Within ωB97M-V without VV10//ωB97X-D3(BJ), gaseous Sn(NH2)4 (name: tetraamidotin) (remark: not checked against measurements) is found to have a static electronic polarizability (αxx + αyy + αzz)/3 of 11.2 Å³. Within r2SCAN with half a core hole, an O atom (neighbours Ga at 1.94 Å (which has 5 O), Zn at 1.99 Å (5 O), In at 2.07 Å (6 O), In at 2.20 Å (5 O)) in amorphous phase of In-Ga-Zn-O with 5:1:6 cation stoichiometry (quenched sample #3, defects: none, rearranged to lower energy, broadening: 1 eV, energy calibration: measured ZnO peak) (remark: not checked against measurements; a learned potential made the glass) is found to have a maximum cross-section σ_max of the 1st of 2 O K-edge absorption peaks of 0.88 Mb and an O K-edge absorption cross section at the 2nd of 2 peaks of 0.97 Mb. Within optB88-vdW on rev-vdW-DF2 geometries, an ordered monolayer of the phosphonic acid C4H11O3P (R-PO(OH)2 → RPO3* + H2, R = butyl) on pristine Mo(110) (molecular coverage 3.58 nm⁻², 1 per periodic cell) (remark: not checked against measurements) is found to have a grafting energy per molecule from the vapour onto the ungrafted surface (favourable when negative) of -3.85 eV. dissociative ionization of gaseous CF₃SO₃H into CF₃SO₃ + H⁺ + 2 e⁻ by electron impact (parent molecule: trifluoromethanesulfonic acid) was studied in PBE0-D3(BJ)//ωB97X-D3(BJ) (remark: not checked against measurements), where its minimum energy thermochemically required for the reaction at 0 K equals 18.09 eV. Within LAK on r2SCAN geometries, an O atom (bonded to 3 Ga at 1.85 to 1.92 Å) (the lower in coupling of 2 such) in amorphous-phase Ga₂O₃ (defect-free, melt-quenched sample 2) (remark: such values missed their lab check; a learned potential made the glass) is found to have a ¹⁷O NMR quadrupolar coupling parameter C_Q of 5.28 MHz. the gas-phase reaction PF5 → PF4 + F was studied in a collision-limit estimate on ωB97M(2)//PBE0-D3(BJ) (remark: not checked against measurements), where its upper limit of log10 k∞ (k∞ in s⁻¹) at 200 °C equals -41.6, its upper limit of log10 k∞ (k∞ in s⁻¹) at 300 °C equals -31.1 and its upper limit of log10 k∞ (k∞ in s⁻¹) at 400 °C equals -23.8. the gas-phase reaction Zn(C2H5)F → Zn(C2H5) + F was studied in a collision-limit estimate on CCSD(T)//PBE0-D3(BJ) with Lindemann falloff (remark: not checked against measurements), where its log k upper limit (base 10, k in s⁻¹) at 300 °C and 100 Pa N₂ equals -32.1. Within HISS, a Si dangling bond back-bonded to three N atoms near the interface of Si₃N₄ on the polar faces of Al₀.₂₅Ga₀.₇₅N (5.1 Å into the amorphous Si3N4 from interface 2, the N face, (000-1), of Al0.25Ga0.75N against Si3N4, total charge 0, reaction: Si-H + HF → Si-F + H2) (remark: one path at one site in one model; not checked against measurements) is found to have an energy of the reaction's starting structure, taking the isolated uncharged passivated site plus HF in vacuum as zero of 0.15 eV, a saddle-point energy measured from the neutral passivated site and a gas-phase HF molecule at infinite separation of 2.03 eV, a final-state energy relative to the isolated neutral passivated site and gas-phase HF of 1.16 eV and an E(separated products) − E(separated reactants) of -1.16 eV.